We ran DFT (PBE) on CaZrO3 (calcium zirconium oxide) (space group I4/mcm) (remark: doubtful) and found that its hole effective mass (harmonic mean over directions) is 0.853 m0. When L21 TiZr2Al is calculated with DFT (PBE) (remark: not the ground state), the magnetic moment is 0.48 Bohr magnetons per atom. When SnSi3Ge4 (space group Cc) is calculated with PW91 (remark: doubtful: it includes the strain energy of another functional's geometry), the relative energy taking the Cm atomic ordering with 42% unlike-species pairs as zero is -4.879 meV atom⁻¹. When alpha-gallia (-2.4% [11-20] uniaxial strain) is calculated with HSE06@PBE, the computed Eg is 4.49 eV. Experiment gives unstrained Ga2O3 (α, corundum, R-3c) a band gap of 5.1 eV.